First-principles data

[HSE06] rutile titanium dioxide (P4₂/mnm, tetragonal), Cr_Ti center, charge 0, spin 1, about C2 symmetry, nucleus: O with 2 Ti at 1.90 to 2.01 Å and 1 Cr at 1.93 Å, 1.93 Å from the atom with the most spin, mean of 2 alike: ¹⁷O principal hyperfine coupling constant (smallest in magnitude) = -1.72 MHz, oxygen-17 hyperfine interaction tensor eigenvalue with the middle absolute value = 2.40 MHz, ¹⁷O HFC principal value A_ii (greatest in magnitude) = 6.37 MHz, core contribution to the ¹⁷O Fermi contact term = -0.38 MHz
[LAK + Landauer transport] Ti_Ni defect at the Σ9 (221)[11̄0] symmetric tilt GB in CsCl-type NiAl, boundary loaded with 1.35 solute atoms per nm² (remark: the same calculation in r2SCAN missed its lab check on pure metals' clean boundaries; a lower structure may exist; may not be converged): solute-induced increase in specific grain boundary resistance = 0 fΩ m², RA = 1.18 fΩ m², electron reflection coefficient R (mean) = 55.5 %, Landauer conductance per unit cross-sectional area = 0.4711 ×10¹⁵ S/m²
[r2SCAN on PBEsol geometries] trichromium silicide (Pm3̄n, cubic), antisite disorder, S = 0.75, where S = 1 is full order and S = 0 a random alloy, magnetic moments started ferromagnetic (remark: some moments ended antiparallel, which may not be the lowest order; this functional tends to overestimate metals' moments): mean absolute local magnetic moment = 0.09 Bohr magnetons, largest local magnetic moment magnitude = 0.83 Bohr magnetons
[r2SCAN] In₂O₃ (cubic, Ia-3) with a substitutional Hf content of 4.8×10²⁰/cm³ (1.56% of In lattice sites), periodic supercell, dopant charge state q = 0, site next to 6 O, undoped r2SCAN cell parameters, site point group 2, SOC not included (remark: the same calculation in HSE06 missed its lab check; another form is close in energy, and other methods may prefer it): E_F − E_V = 2.513 eV, doping-induced increase in optical bandgap = 0.875 eV, optical m* for n-type carriers = 0.334 m_e, bare plasma energy = 1.40 eV
[LDA] cation-codoped polar orthorhombic HfO₂ containing Sc (6.25% of cation sites) and Mo (3.12% of cation sites), 0 GPa, Hf₂₉Sc₂MoO₆₄ quasirandom supercell, single configuration, single domain, 1-axis on the long axis, 3-axis on the polarization vector as defined from cubic fluorite (remark: not checked against measurements): stiffness coefficient C44 = 93 GPa, stiffness coefficient C55 = 97 GPa, stiffness coefficient C66 = 138 GPa
[RPBE] diffusion of B in the plane of the coincidence interface of Ir(111) with Si-terminated 3C-SiC(111), 4:3 lattice match, 30° rotation, strains of 1.9% and 1.9% in SiC (remark: the same calculation in r2SCAN missed its lab check; an idealized interface): ΔE for moving the solute from its most stable bulk Ir site to the segregation site (negative = downhill) = -1.05 eV
[HSE06-D3(BJ)//r2SCAN+rVV10] bulk crystalline NiF₂ (P42/mnm), etch reaction NiF2(s) + 2 HBr(g) → NiBr2(g) + 2 HF(g) (remark: only r2SCAN+rVV10 has a lab check's verdict): overall reaction energy per removed atom = 1.72 eV
[PBE0-D3(BJ)/SMD//B3LYP-D4] the aqueous cleavage of the Si-H bond of SiH(OH)2-H by water, 3 further explicit waters, in pure water, associative path (remark: this method missed its lab check): largest free energy barrier at 25 °C measured from the reactants or any preceding minimum = 91.0 kJ/mol, common logarithm of the transition-state theory (TST) rate per bond per second in pure water at 25 °C = -3.1
[PBEsol] wurtzite ZnO doped with Li on 8.33% of cation sites and charge-compensated by vacancies on 4.17% of the O sites, σ = 0, Zn₄₄Li₄O₄₆ SQS (one configuration), homogeneous P reversal, wurtzite → h-BN-like → inverted wurtzite (remark: the same calculation in r2SCAN+rVV10 missed its lab check; real films switch at far lower fields): intrinsic coercive field for forward switching, from the steepest slope of the energy path = 17.3 MV/cm, homogeneous-switching coercive field from the path's steepest slope, backward = 16.7 MV/cm
[HSE06//r2SCAN+rVV10] Si(111), with one Cl on each top Si atom (remark: a thin slab's edges, which may be those of its other face): E_VBM − E_vac = -6.25 eV
[DD-PBE0 on HSE06 geometries] m-hafnia, nearest-neighbor W_Hf–Sn_Hf pair, q = -1, S = 1/2, approximately C1 symmetry (remark: this charge is never the stable one; may be spin-contaminated): combined contribution of all hafnium atoms to the net spin magnetisation = -0.01 electrons, combined contribution of all oxygen atoms to the net spin magnetisation = -0.06 electrons, combined contribution of all tin atoms to the net spin magnetisation = -0.37 electrons, combined contribution of all tungsten atoms to the net spin magnetisation = 1.44 electrons
[RPBE//r2SCAN+rVV10] H-covered InN(0001̄) surface, reaction GaCH3(g) → GaCH3* (adsorption of a growth species), 3/4 ML H, 1.30 nm² supercell (remark: not checked against measurements): adsorbate binding energy E_b (negative if bound) = -0.73 eV
[HSE06] monoclinic zirconium dioxide, nearest-neighbor V_O–Sr_Zr pair, charge +1, spin 1/2, on the O site with 3 Zr at a mean 2.09 Å, about C1 symmetry, nucleus: Sr with 7 O at 2.29 to 3.01 Å, part of the defect, 4.24 Å from the atom with the most spin (remark: this charge is never the stable one; the isotropic part lacks core polarization): ⁸⁷Sr hyperfine principal value A_1 (ordered by increasing magnitude) = -1.72 MHz, intermediate-magnitude principal value of the ⁸⁷Sr hyperfine tensor = -1.73 MHz, ⁸⁷Sr principal hyperfine coupling constant of largest magnitude = -6.47 MHz
[rev-vdW-DF2] elementary step SiH₂Cl₂* → SiHCl₂* + H* on the Si termination of NbSi₂(101̄2) at 6.5 nm⁻² Br precoverage, surface cell area 1.53 nm² (remark: this method missed its lab check on clean surfaces' barriers; the surface itself rearranges; an adsorbed state may be short-lived; the layer rearranges into a higher form than its reference, and a lower one may exist): E_TS − E_IS, with the adsorbed reactant as initial state = 1.08 eV
[G0W0@ωB97X-D3(BJ)//ωB97X-D3(BJ)] gaseous SnCl3(OtBu), name: (tert-butoxo)trichlorotin: IE of occupied level 1, numbered from the top with degenerate levels merged = 10.8 eV
[harmonic transition-state theory on RPBE//rev-vdW-DF2] CH₃OH* dissociation to CH₃O* + H* on Cl/Ir(111) with 7.8 Cl atoms/nm², surface cell area 1.03 nm² (remark: the layer rearranges into a higher form than its reference, and a lower one may exist; the search may have missed a lower arrangement of the layer; the reactant is unbound in this method, so this means little): log10 k_f(200 °C) in s⁻¹ = -1.6, log10 k_f(300 °C) in s⁻¹ = 0.9, log10 k_f(400 °C) in s⁻¹ = 2.7